DFT results

Cs2CaI4 (space group I4/mmm), anion: I by r²SCAN+rVV10 -> hydrolysis energy (forming HI) 0.35 eV per H₂O
Hg2Mo3I8 (space group P-1), anion: I by r²SCAN+rVV10 -> hydrolysis energy (forming HI) 0.40 eV per H₂O